Simulation summary

With MS2, we obtain for the rubidium potassium barium phosphide RbKBa₂P₂ (space group P4̄m2, No. 115) (2:2 superlattice) (remark: doubtful: it includes the strain energy of another functional's geometry) a formation energy of -0.7 eV per atom.

Calculations on D022 NbAl3 (space group I4/mmm) with PET-OMAD-S (machine-learned potential) yield a formation energy of -0.4 eV per atom.

With GGA-PBEsol, we obtain for InB2 (space group P6/mmm) a formation energy of 0.5 eV per atom.

Calculations on the silver lead sulfide Ag₂PbS₃ (space group Cmc2₁, No. 36) with GGA-PBEsol yield a formation energy of -0.1 eV per atom.